Computed values

- YMnSi (Pnma): r²SCAN maximum local moment m_max 3.65 μ_B, saturation magnetization 0.00 T, abs(P(E_F)) 0.0 %, ferromagnetic stabilization energy relative to the lowest competing magnetic order -119 meV per magnetic atom
- hexagonal ZrMn₆Fe₂Sn₄ (No. 191): r²SCAN maximum local moment m_max 3.61 μ_B, saturation magnetization 1.36 T, abs(P(E_F)) 11 %, ferromagnetic stabilization energy relative to the lowest competing magnetic order 4 meV per magnetic atom
- orthorhombic MnFe₂As₃ (No. 36): r²SCAN maximum local moment m_max 3.37 μ_B, saturation magnetization 0.00 T, abs(P(E_F)) 0.0 %
- tetragonal NbMoO₄ (No. 109): r²SCAN maximum local moment m_max 0.50 μ_B, saturation magnetization 0.00 T, abs(P(E_F)) 0.0 %, ferromagnetic stabilization energy relative to the lowest competing magnetic order -20 meV per magnetic atom
- monoclinic KTcO(PO₄) (No. 15): r²SCAN maximum local moment m_max 1.34 μ_B, saturation magnetization 0.00 T
- monoclinic Ag₃Co₂F₇ (No. 5): r2SCAN+U maximum local moment m_max 2.61 μ_B, saturation magnetization 0.00 T, ferromagnetic stabilization energy relative to the lowest competing magnetic order -45 meV per magnetic atom
- tetragonal manganese ferrite (MnFe₂O₄) (No. 121): r2SCAN+U (remark: the magnetic order is undecided) maximum local moment m_max 4.00 μ_B, saturation magnetization 0.00 T, ferromagnetic stabilization energy relative to the lowest competing magnetic order -278.7 meV per magnetic atom; vs experiment: MnFe2O4 (spinel, Fd-3m): ordered moment 4.6 μB (powder, for Mn, 4.2 K, mean over tetrahedral A site, about 81% Mn, rest Fe, neutron diffraction), saturation magnetisation 0.515 T (290 K)
- MnF3 (P21/c): r2SCAN+U maximum local moment m_max 3.31 μ_B, saturation magnetization 0.92 T, ferromagnetic stabilization energy relative to the lowest competing magnetic order 3 meV per magnetic atom; vs experiment: MnF3 (monoclinic, C2/c): ordered moment 4 μB (for Mn, neutron diffraction)
- cubic U₃Fe₃Sb₄ (No. 220): GGA-PBE maximum local moment m_max 1.54 μ_B, saturation magnetization 0.01 T, abs(P(E_F)) 64 %
- trigonal Li₂MnTe₂ (No. 164): r2SCAN+rVV10 maximum local moment m_max 4.56 μ_B, saturation magnetization 0.00 T, ferromagnetic stabilization energy relative to the lowest competing magnetic order -4.2 meV per magnetic atom
- tetragonal MnInBi₂ (No. 122): r²SCAN maximum local moment m_max 4.19 μ_B, saturation magnetization 0.33 T, abs(P(E_F)) 100 %, ferromagnetic stabilization energy relative to the lowest competing magnetic order 108 meV per magnetic atom
- tetragonal K₄VP₂I₂ (No. 84): r²SCAN (remark: the magnetic order is undecided) maximum local moment m_max 1.18 μ_B, saturation magnetization 0.03 T, ferromagnetic stabilization energy relative to the lowest competing magnetic order 0.0 meV per magnetic atom
- trigonal Gd₂Cu₁₀P₇ (No. 164): r²SCAN (remark: the magnetic order is undecided) maximum local moment m_max 7.01 μ_B, saturation magnetization 0.00 T, abs(P(E_F)) 0.0 %, ferromagnetic stabilization energy relative to the lowest competing magnetic order -3 meV per magnetic atom
- orthorhombic MnCrTe₂I (No. 62): r2SCAN+rVV10 maximum local moment m_max 4.40 μ_B, saturation magnetization 0.00 T, ferromagnetic stabilization energy relative to the lowest competing magnetic order -7 meV per magnetic atom
- triclinic K₂Mn(SO₄)₂·2H₂O (No. 2): r2SCAN+U maximum local moment m_max 4.29 μ_B, saturation magnetization 0.00 T, ferromagnetic stabilization energy relative to the lowest competing magnetic order -2 meV per magnetic atom
- GdMg2Ag (Fm-3m): r²SCAN maximum local moment m_max 7.37 μ_B, saturation magnetization 0.00 T, abs(P(E_F)) 0.0 %, ferromagnetic stabilization energy relative to the lowest competing magnetic order -68 meV per magnetic atom